| Formula | Space group | Functional | Remark | Energy of mixing from Mg3Zn5S8 and Mg3Cd5S8 in the Pm structure [meV/atom] |
|---|---|---|---|---|
| ordered Mg0.375Zn0.5Cd0.125S | Pm | PBE | doubtful: it includes the strain energy of another functional's geometry | 5.372 |